compound  case  functional  remark  nuclear quadrupole coupling constant C_Q of ⁶⁷Zn [MHz]
amorphous InGaZnO4 of low density (5.53 g/cm³)  Zn atom (bonded to 4 O at 1.88 to 2.11 Å), defect-free, quenched sample 5  HSE06 on r2SCAN geometries  such values missed their lab check; a learned potential made the glass  -30.0